Calculated properties

Pt2GeSi (Pmma), (100) surface, 9.9 Å film; revPBE; work function 4.6 eV
(001) CuS surface (Cmcm), 5.3 Å film; DFT (PBE); work function 5.3 eV
GeO2 (I41/amd), (001) surface, 6.8 Å film; DFT (PBEsol); work function 6.7 eV [measured: GeO2 (rutile, P42/mnm): work function 5.5 eV]
(11-20) ZrNb3C4 surface (R-3m), 6.4 Å film; DFT (PBE); work function 3.8 eV